Within r²SCAN+rVV10 with HSE06 band edges, a PtAs2(110)/cubic CdS(110) junction, coincidence cell 2 is found to have a CBO (PtAs2 relative to CdS) of 0.110 eV.
an IrSb3(110)/Cu3TaS4(110) junction was studied in r²SCAN+rVV10 with HSE06 band edges, where its CBO (IrSb3 relative to Cu3TaS4) equals -0.512 eV.